First-principles data

formula	symmetry	case	theory	remark	result
pristine Ru(0001)	-	ordered monolayer of the thiol C6H5F9S (R-SH → RS* + ½ H2, R = 1H,1H,2H,2H-perfluorohexyl), 2.65 molecules per nm², 1 per cell	optB88-vdW on rev-vdW-DF2 geometries	this kind of calculation missed its lab check; such changes were mostly too negative; noisy by about 0.05 eV	change in work function after coating (Δφ) -0.28 eV
bare θ-TaN(0001), ending in Ta	-	ordered monolayer of the carboxylic acid C5H10O2 (R-COOH → RCOO* + ½ H2, R = butyl), 3.84 molecules per nm², 2 per cell	rev-vdW-DF2	this kind of calculation missed its lab check; such changes were mostly too negative; a carboxylate has bent over, and binds through its carbon too	change in work function after coating (Δφ) -2.26 eV
orthorhombic HfO2	Pca2_1	Ti_Hf-Al_Hf, in its lowest form at each charge	DFT-r2SCAN	the pair may not be bound; the supercell may bias an open shell's anisotropy; not checked against measurements	lowest principal value of the defect elastic dipole, q = -3, Fermi energy at the valence-band maximum (expansion positive) -1.3 eV; intermediate principal value of the elastic dipole tensor (positive = expansive) for charge state -3, Fermi level at the VBM 2.7 eV; P1 in the -3 charge state for EF = Ev (elastic dipole principal values ordered P1 ≥ P2 ≥ P3, positive for dilatation of the crystal) 11.6 eV
neutral Sr atom interacting with a neutral Tc atom in vacuum	-	lowest electronic state found, head-on collision, by centre-of-mass energy	scalar-relativistic CCSD(T)	not checked against measurements; less sure, as one determinant describes the pair poorly	internuclear separation at closest approach for E = 1 eV 2.101 angstrom; internuclear separation at closest approach for E = 3 eV 1.888 angstrom
reaction SiH2I2* → SiHI2* + H* on Ni-terminated δ-Ni2Si(100) (axes b < a < c) precovered with 5.7 I per nm²	-	1.05 nm² cell	r2SCAN+rVV10//rev-vdW-DF2	not checked against measurements; an adsorbed state may be short-lived	reaction energy E_rxn, non-interacting separate adsorbates -0.47 eV
alpha-Al2O3	R-3c	interstitial Ni, neutral, 1e20 defects/cm³	PBEsol (partly with r2SCAN force constants) + T-matrix and Boltzmann transport	the same calculation in r2SCAN missed its lab check	average inverse phonon lifetime due to defects at 2 THz 190 ns⁻¹; average inverse phonon lifetime due to defects at 3 THz 17 ns⁻¹; average inverse phonon lifetime due to defects at 4 THz 180 ns⁻¹; average inverse phonon lifetime due to defects at 6 THz 140 ns⁻¹; average inverse phonon lifetime due to defects at 8 THz 140 ns⁻¹; average inverse phonon lifetime due to defects at 12 THz 170 ns⁻¹
clean GaN(10-10) slab	-	band of the umbrella of CH3 bonded to Si (3 modes per cell) at the reacting site after the step SiMe3(NMe2) → SiMe3* + NMe2*, 1.0 nm² cell	r2SCAN+rVV10	the product may have lower forms	intensity-weighted band center in the harmonic approximation 1255 cm⁻¹; ω_harm (D in place of H) 990 cm⁻¹
single PtSe2 sheet placed on a single polar sheet of CuBiP2S6	-	√3×√3 on 1×1 cells, rotated by 30°, the polar layer strained to fit, the polar layer's dipole away from PtSe2, which lies on its side without the Cu	HSE06 on r2SCAN+rVV10 geometries	not checked against measurements	valence band maximum relative to the vacuum above, at Γ in the supercell's folded zone -6.102 eV; layer 1 character of the valence-band maximum (bottom layer = 1) 0.00 %; layer 2 character of the valence-band maximum (bottom layer = 1) 100 %; conduction band minimum relative to the vacuum above (at 0.71 of the way from Γ to K in the supercell's folded zone) -4.190 eV; contribution of layer 1 from the bottom to the conduction band minimum 10 %; contribution of layer 2 from the bottom to the conduction band minimum 90 %